First-principles data

1. sp²-bonded amorphous BN, reaction B-N + HBr → B-Br + H-N of one molecule with one B-N bond, at one 1.48 Å bond picked for a low product, with the attacked B bonded to 3 N, and the leaving N to 3 B at angles of 102° and 143° to the bond, before the molecule comes: r²SCAN+rVV10 (remark: the glass is a bond-switching model) net Bader charge of the boron atom under attack 2.28 e, AIM charge on the departing nitrogen atom -2.26 e